We ran AMSET without the carriers' screening of phonons (r2SCAN's bands fitted to HSE06's, with spin-orbit coupling) on monoclinic Ga2Cu2Te3S (C2) and found that its p-type carrier mobility at 600 K computed with AMSET is 57 cm²/(V s), its maximum p-type power factor at 600 K from AMSET is 24.6 μW/(cm K²), its S (AMSET, p = 10¹⁹ cm⁻³, T = 600 K) is 378 μV/K, its ZT_max (p-type, T = 600 K, κ_ph assumed) is 0.81, its μ_h (AMSET, 600 K, second-best axis) is 53 cm²/(V s) and its hole POP scattering rate at 600 K (undoped crystal) is 46.7 per ps.
When YNbNi2Sn2 (R3m) is calculated with AMSET without the carriers' screening of phonons (r2SCAN's bands fitted to HSE06's, with spin-orbit coupling), the p-type carrier mobility at 600 K computed with AMSET is 29 cm²/(V s), the maximum p-type power factor at 600 K from AMSET is 50.7 μW/(cm K²), the S (AMSET, p = 10¹⁹ cm⁻³, T = 600 K) is 463 μV/K, the ZT_max (p-type, T = 600 K, κ_ph assumed) is 1.33, the μ_h (AMSET, 600 K, second-best axis) is 42 cm²/(V s) and the hole POP scattering rate at 600 K (undoped crystal) is 40.0 per ps.
We ran AMSET without the carriers' screening of phonons (r2SCAN's bands fitted to HSE06's, with spin-orbit coupling) on rhombohedral AlCdSbSe (R3m) and found that its p-type carrier mobility at 600 K computed with AMSET is 61 cm²/(V s), its maximum p-type power factor at 600 K from AMSET is 6.9 μW/(cm K²), its S (AMSET, p = 10¹⁹ cm⁻³, T = 600 K) is 276 μV/K, its ZT_max (p-type, T = 600 K, κ_ph assumed) is 0.33, its μ_h (AMSET, 600 K, second-best axis) is 88 cm²/(V s) and its hole POP scattering rate at 600 K (undoped crystal) is 73.1 per ps.
We ran AMSET without the carriers' screening of phonons (r2SCAN's bands fitted to HSE06's, with spin-orbit coupling) on tetragonal AuMgCuSiTe4 (I-4) and found that its p-type carrier mobility at 600 K computed with AMSET is 65 cm²/(V s), its maximum p-type power factor at 600 K from AMSET is 21.7 μW/(cm K²), its S (AMSET, p = 10¹⁹ cm⁻³, T = 600 K) is 348 μV/K, its ZT_max (p-type, T = 600 K, κ_ph assumed) is 0.75, its μ_h (AMSET, 600 K, second-best axis) is 64 cm²/(V s) and its hole POP scattering rate at 600 K (undoped crystal) is 50.3 per ps.